tetragonal PbTiO3 (P4mm), interstitial Zn | DD-RSH-CAM | distance from the Zn atom to its nearest neighbour, O (charge +2): 1.97 Å | distance from the Zn atom to its nearest neighbour, O (charge +1): 1.97 Å